Simulation summary

Within PBEsol, LaFe(11-20) [R-3m] (film thickness 5.9 Å) is found to have an average DOS within approximately ±0.2 eV of the Fermi level of 1.117 states/eV per atom, a near-EF spin polarization of -7.40 % and a max. atomic spin moment ms of 1.235 μ_B.
Within HISS, the (100) surface of Ti3TaW4 [Cmm2] (7.9 Å film) is found to have a vacuum work function of 3.8 eV.